Computed values

| Formula | Symmetry | Case | Functional | Remark | Result |
|---|---|---|---|---|---|
| p(2×1)-O/W(110) (0.5 ML, threefold hollow) | - | F atom (in F5Mo; bonded to Mo; F-Mo 1.82 Å) of reacted MoF6 (split into F5Mo (on O and W) and F (on W)), coverage 0.88 per nm² | r²SCAN ΔSCF on r²SCAN+rVV10 geometries | its lab check passed, but had no case like this; other products may be lower | F 1s core-level binding energy relative to E_F (calibrated against one experimental peak) 684.38 eV |
| wurtzite gallium nitride | - | nearest-neighbor S_N–Fe_Ga pair, charge 0, Cs symmetry, local vibrational mode: the 2nd highest of 3, in a phonon gap | HSE06 at r²SCAN's lattice | its lab check passed, but had no case like this | harmonic vibrational frequency 406 cm⁻¹ |
| wurtzite ZnO | P63mc | Mo on Zn's site, net spin 0 μB at charge +4 and 1 μB at charge +3 | r2SCAN | an unsure charge correction; one charge would lose its carrier to a band | ΔQ (+4/+3) 3.19 amu^½ Å; largest shift in atomic position between the relaxed +4 and +3 charge states 0.15 Å |
| the reaction CH3NCH2* → CH2NCH2* + H* on Al-terminated Ni2Al3(10-11) | - | - | rev-vdW-DF2 | not checked against measurements | ΔE of reaction with adsorbates at infinite separation 0.25 eV |
| In-O bond breaking in In(OH)₂(H₂O)-OSn(OH)₃ by aqueous HF₂⁻, as a cluster model of an oxide of In, Ga, Zn or Sn (IGZO, ITO and the like) | - | 3 further explicit waters, etchant at 1 mol/L, a path on which the metal first binds the new group | ωB97M-V/SMD//B3LYP-D4 | this method missed its lab check; the metal has fewer neighbors than in many solids, so may react far more easily than its film; the metal may hold too few waters; ωB97M-V's barriers on metals are below measured ones; forms with a further bridge, which can be much lower, were left out | free energy of activation ΔG_act (25 °C, max. rise from reactants or any prior minimum) 53.7 kJ/mol; log10(k_Eyring/s⁻¹) per bond at 25 °C with 1 mol/L etchant 3.4 |
| amorphous oxide of Ga and Zn in the atomic ratio 5:1 | - | Ga atom (bonded to 4 O and 1 H; to 4 O without the defect; 1.76 Å from the defect) at interstitial H (charge -1; as H on metal; nearest metals Zn at 1.6 Å, Ga at 1.8 Å, Ga at 2.7 Å, Ga at 2.8 Å and Ga at 2.8 Å) | r2SCAN | not checked against measurements; a learned potential made the glass; usually not the lowest form at this charge; without the cell's charged background, about 0.2 eV higher per unit of positive charge; with the core hole its sign may differ | Ga 1s binding energy shift in the initial-state approximation, relative to the Ga mean in the pristine film 0.24 eV; Ga 1s binding energy shift in the initial-state approximation, relative to the same atom without the defect -0.15 eV |
| amorphous oxide of In and Zn in the atomic ratio 1:3 | - | Zn atom (neighbours O at 1.85, 1.90 and 1.94 Å; nearest metal Zn at 2.73 Å; 2.59 Å from the defect) at an O vacancy (charge +2; the missing O was bonded to 1 In and 3 Zn; nearest metals Zn at 2.3 Å, In at 2.3 Å, Zn at 2.6 Å, Zn at 2.7 Å and Zn at 2.7 Å) | HSE06 ΔSCF on r²SCAN geometries | not checked against measurements; a learned potential made the glass; without the cell's charged background, about 0.2 eV higher per unit of positive charge | Zn 2p core-level shift (CLS) from the mean Zn binding energy in the pristine film 0.53 eV |
| oxygen vacancy with 2 incorporated hydrogen atoms near the interface of amorphous HfO₂ on amorphous Al₂O₃ | - | 0.1 Å into the amorphous Al2O3 from interface 1 | HISS | one site in one model; includes a wider rearrangement of the stack; not checked against measurements | E_b relative to 2 free H atoms (positive if bound), at fixed charge q = +1 4.07 eV; E_b relative to 2 free H atoms (positive if bound), at fixed charge q = 0 5.97 eV; binding energy of 2 H relative to free atoms (positive = bound), with the Fermi level at the conduction band minimum of amorphous HfO₂ 5.97 eV |